PW6B95-D3(BJ)//ωB97X-D3(BJ) gives the homogeneous gas reaction RhH(CO)$_{4}$ + Cl → Rh(CO)$_{4}$ + HCl (abstraction by Cl) (remark: the same calculation in ωB97M-V missed its lab check on activation energies) an activation enthalpy at 298 K (from separated reactants, doublet path) of -75.8 kJ/mol.
ωB97M-V//ωB97X-D3(BJ) gives the protolysis MoO$_{2}$I$_{2}$ + HN(CH$_{3}$)$_{2}$ → MoO$_{2}$(N(CH$_{3}$)$_{2}$)I + HI (gas phase) (remark: this method missed its lab check on activation energies) an activation enthalpy at 298 K (from separated reactants, singlet path) of 31.4 kJ/mol.